Compound, System, Method, Mean surface energy [J/m²], Mean tensile surface stress averaged over directions [N/m]
double perovskite Ba2CaOsO6(100) surface, "top layer a half layer of O, then 2 Ba and, on the other side, top layer a half layer of O, then CaOsO4", r²SCAN, 1.12, 0.9